Crystal & Space group & Case & Method & Remark & Result \\
\hline
In$_4$Pd$_5$Hf & P4/mmm, No. 123 & (110) facet, 7.0 Å thin film & DFT-PBEsol & - & workfunction 4.46 eV \\
Sn$_2$InAg & P4/mmm, No. 123 & - & MACE-MPA-0 (machine-learned potential) & - & bulk modulus B 42 GPa \\
CdInBr$_3$ & Pnma, No. 62 & - & DFT (LDA) & - & theoretical bandgap energy 1.89 eV \\
güggenite (Cu$_2$MgO$_3$) & - & Cr substituting for Cu, 1 out of 16 & DFT-r2SCAN & - & max. atomic spin moment m$_s$ 2.503 μB \\
LiCu3MnSe4 & P-43m & - & DFT-r2SCAN & - & N(E) within ~0.4 eV of E$_F$ 0.496 states/eV per atom; spin polarization around the Fermi energy 60.33 %; max. atomic spin moment m$_s$ 3.758 μB \\
Zn$_2$HgMg$_2$Te$_5$ & Imm2, No. 44 & (100) facet, 6.7 Å thin film & r²SCAN+rVV10 & - & CBM depth below vacuum 3.40 eV \\
In$_7$P$_6$As & P1, No. 1 & - & DFT-HSE06 & - & theoretical largest energy gap near the Fermi level 1.311 eV; theoretical highest occupied to lowest unoccupied eigenvalue gap 1.311 eV \\
Al$_2$Nb$_2$Ti$_3$C$_3$ & R$\bar{3}$m, No. 166 & neutral vacancy on the Nb sublattice, periodic cell with 40 atoms & r²SCAN+SOC & - & N(E) within ~0.4 eV of E$_F$ 0.379 states/eV per atom \\
Zr$_3$HfSn$_4$S$_{12}$ & Pm, No. 6 & - & CAM-B3LYP & doubtful: it includes the strain energy of another functional's geometry & excess enthalpy over a mechanical mixture of Pnma SnZrS$_3$ and Pnma SnHfS$_3$ 0.493 meV per atom \\
Rh$_7$Yb$_4$Sb$_6$ & Im$\bar{3}$m, No. 229 & Pb substituting for Sb, 1 out of 24 & DFT-r2SCAN & doubtful: two programs disagree under PBEsol & N(E) within ~0.4 eV of E$_F$ 3.622 states/eV per atom \\
ZnC$_4$H$_2$O$_4$ & C2/c, No. 15 & - & DD-r²SCANH & - & theoretical largest energy gap near the Fermi level 7.194 eV; theoretical highest occupied to lowest unoccupied eigenvalue gap 7.194 eV \\
Ga$_6$RhY$_2$ & P$\bar{3}$, No. 147 & - & optB88-vdW & - & N(E) within ~0.4 eV of E$_F$ 0.551 states/eV per atom \\
lithium tetraiodogallate & I$\bar{4}$, No. 82 & neutral vacancy on the Li sublattice, periodic cell with 48 atoms & DFT-HSE06 & - & theoretical largest energy gap near the Fermi level 3.341 eV; total magnetization of the cell 1 μB; max. atomic spin moment m$_s$ 0.114 μB \\
Mg$_2$CaAsP & Cmmm, No. 65 & - & GAM & - & Γ-point frequency of the computational cell's topmost phonon branch 346.3 cm^-1 \\
Zn$_3$Hg$_2$Ca$_2$S$_7$ & Cm, No. 8 & - & DFT-PBEsol & - & V/N 23.7 Å3/atom \\
NbNa$_3$S$_2$Se$_2$ & Fmm2, No. 42 & - & DFT-HSE06 & - & theoretical largest energy gap near the Fermi level 2.333 eV; theoretical highest occupied to lowest unoccupied eigenvalue gap 2.333 eV \\